compound; space group; case; functional; remark; result; lab value
KNdSe2; R-3m; -; HSE; -; largest local spin magnetic moment μ_spin 3.004 Bohr magnetons; -
PtNi3O6; R3; +3% biaxial strain in the (0001) plane, other dimensions held; r²SCAN; -; "largest local spin magnetic moment μ_spin 1.626 Bohr magnetons; energy difference ΔE with respect to the unstrained lattice 26.65 meV per atom; half-trace of the in-plane stress tensor (compression negative) 13.76 GPa"; -
cadmium mercury manganese telluride (CdHgMn2Te4); P3m1, #156; -; SCAN; not the ground state; largest local spin magnetic moment μ_spin 4.476 Bohr magnetons; -
magnesium nickel oxide (Mg3NiO4); Pm-3m, #221; +1.5% uniaxial deformation along [110]; SCAN+rVV10; -; largest local spin magnetic moment μ_spin 1.563 Bohr magnetons; -
InGeCrF6; P3, #143; +1.5% uniaxial deformation along [11-20]; TASK; -; largest local spin magnetic moment μ_spin 3.061 Bohr magnetons; -
Mg3VO4; Cmmm; -; r²SCAN; not the ground state; largest local spin magnetic moment μ_spin 2.391 Bohr magnetons; -
nickel oxide (NiO); R-3m, #166; uniaxial strain ∥ [1-100]: -3%, transverse dimensions constant; mBEEF; -; "largest local spin magnetic moment μ_spin 1.558 Bohr magnetons; energy difference ΔE with respect to the unstrained lattice 12.18 meV per atom; stress along the uniaxial loading direction (positive for tension) -10.73 GPa"; unstrained NiO (rhombohedral, R-3m): ordered moment = 2 μB (for Ni, neutron diffraction)
potassium cobalt oxide (KCoO2); P4/nmm, #129; under biaxial strain of -2% in the (001) plane; B3LYP; not the ground state; "largest local spin magnetic moment μ_spin 2.883 Bohr magnetons; energy difference ΔE with respect to the unstrained lattice 6.662 meV per atom; half-trace of the in-plane stress tensor (compression negative) -3.633 GPa"; -
MoCuO4-III; P-1, #2; under biaxial strain of -3% in the (010) plane; HSE12; not the ground state; "largest local spin magnetic moment μ_spin 0.799 Bohr magnetons; energy difference ΔE with respect to the unstrained lattice 13.20 meV per atom; half-trace of the in-plane stress tensor (compression negative) -6.424 GPa"; -
Cs2CoF6; Fm-3m; -; HSE; doubtful: the run may have ended in a false, metastable or unconverged electronic or spin state; largest local spin magnetic moment μ_spin 3.604 Bohr magnetons; -
copper manganese indium sulfide (CuMn2InS4); I-42m, #121; in the unit cell of CuMn2InSe4; TASK; -; largest local spin magnetic moment μ_spin 4.495 Bohr magnetons; -
calcium rhenium fluoride (CaReF6); R-3, #148; under biaxial strain of +2% in the (11-20) plane, other dimensions fixed; DFT-LDA; -; largest local spin magnetic moment μ_spin 2.436 Bohr magnetons; -